Q: What does r²SCAN molecular dynamics give for one impact of a neutral 14.3 eV Xe atom on bare (111) face of Pt (incident axis tilted 45° from the surface normal, two top-layer Pt atoms 1.69 and 0.41 Å off axis, slab T = 0 K, at the time step of largest force on the projectile) (remark: one trajectory, not a mean)?
A: The force on the incident particle is 15.5 eV/Å, the rNN(projectile–Pt) is 2.09 Å, the projectile depth coordinate measured from the host's highest atom (positive into the solid) is -1.92 Å and the E_kin of the projectile is 9.85 eV.

Task: estimate the r²SCAN molecular dynamics result for one impact of a neutral 5 eV O atom on bare (111) face of Cu (θi = 0° from the normal, aim point 0.1 Å off the topmost Cu, impact parameter b = 0.10 Å (top Cu) and 1.36 Å (Cu, 2.1 Å deep), T_slab = 0 K, at peak projectile force F_max) (remark: one trajectory, not a mean).
Answer: force on the incident particle 43.8 eV/Å, rNN(projectile–Cu) 1.26 Å and projectile depth coordinate measured from the host's highest atom (positive into the solid) -1.27 Å

Q: What does r²SCAN molecular dynamics give for one impact of a neutral 15 eV He atom on bare (100) face of W (incident along the normal, on a line that passes 0.81 Å from W at the top and 1.67 Å from W 1.5 Å below the top, slab at 0 K, at the moment of the greatest force on the projectile) (remark: one trajectory, not a mean)?
A: The force on the incident particle is 39.4 eV/Å, the rNN(projectile–W) is 1.21 Å, the projectile depth coordinate measured from the host's highest atom (positive into the solid) is -0.77 Å and the E_kin of the projectile is 5.65 eV.

Task: estimate the r²SCAN molecular dynamics result for one impact of a neutral 25 eV H atom on bare (110) face of Mo (θi = 0° from the normal, aim point 0.1 Å off the topmost Mo, impact parameter b = 0.10 Å (top Mo) and 1.47 Å (Mo, 2.1 Å deep), T_slab = 0 K, at peak projectile force F_max) (remark: one trajectory, not a mean; leaves out the loss to the electrons, which may be larger).
Answer: force on the incident particle 130.4 eV/Å, rNN(projectile–Mo) 0.79 Å, projectile depth coordinate measured from the host's highest atom (positive into the solid) -0.77 Å and E_kin of the projectile 0.41 eV

Q: What does r²SCAN molecular dynamics give for one impact of a neutral 15 eV Ar atom on Cl-terminated Si(100)-(2×1) (one Cl per dimer atom) (incident along the normal, aimed at a point 0.1 Å from the middle of the widest gap between the top atoms, on a line that passes 1.90 Å from Si 1.2 Å below the top and 0.15 Å from Si 2.5 Å below the top, slab at 0 K, at the moment of the greatest force on the projectile) (remark: one trajectory, not a mean)?
A: The force on the incident particle is 11.4 eV/Å, the rNN(projectile–Si) is 1.88 Å and the projectile depth coordinate measured from the host's highest atom (positive into the solid) is 0.78 Å.

Task: estimate the r²SCAN molecular dynamics result for one impact of a neutral 25 eV Ar atom on chlorinated monoclinic HfO2(-111), with 2.3 terminal Cl and 6.9 bridging Cl per nm² (incident along the normal, aimed at a point 0.1 Å from the highest Hf atom, on a line that passes 0.10 Å from Hf at the top and 1.27 Å from O 1.5 Å below the top, slab at 0 K, at the moment of the greatest force on the projectile) (remark: one trajectory, not a mean).
Answer: force on the incident particle 54.6 eV/Å, rNN(projectile–Hf) 1.64 Å, projectile depth coordinate measured from the host's highest atom (positive into the solid) -1.55 Å and E_kin of the projectile 1.41 eV

Task: estimate the r²SCAN molecular dynamics result for one impact of a neutral 56 eV Ar atom on graphite(0001) (incident along the normal, on a line that passes 0.70 Å from C at the top and 0.72 Å from C at the top, slab at 0 K, at the moment of the greatest force on the projectile) (remark: one trajectory, not a mean).
Answer: force on the incident particle 40.6 eV/Å, rNN(projectile–C) 1.39 Å and projectile depth coordinate measured from the host's highest atom (positive into the solid) -0.88 Å

Q: What does r²SCAN molecular dynamics give for one impact of a neutral 25 eV Ar atom on monolayer of MoS2 (incident along the normal, on a line that passes 0.98 Å from S at the top and 1.12 Å from Mo 1.6 Å below the top, slab at 0 K, at the moment of the greatest force on the projectile) (remark: one trajectory, not a mean)?
A: The force on the incident particle is 20.5 eV/Å, the rNN(projectile–S) is 1.73 Å, the projectile depth coordinate measured from the host's highest atom (positive into the solid) is -1.00 Å and the E_kin of the projectile is 10.88 eV.

Task: estimate the r²SCAN molecular dynamics result for one impact of a neutral 25 eV Ar atom on amorphous SiO₂ slab bearing 1.4 free OH groups per square nanometer (incident along the normal, aimed at a point 0.1 Å from the middle of the widest gap between the top atoms, on a line that passes 0.78 Å from O 3.4 Å below the top and 1.48 Å from Si 3.7 Å below the top, slab at 0 K, at the moment of the greatest force on the projectile) (remark: one trajectory, not a mean; a learned potential made the glass).
Answer: force on the incident particle 21.0 eV/Å, rNN(projectile–O) 1.76 Å and projectile depth coordinate measured from the host's highest atom (positive into the solid) 2.13 Å